Computed values

## Na3Li9As4 (#221)
DFT (r2SCAN) results
volume: 15.8 Å³ per atom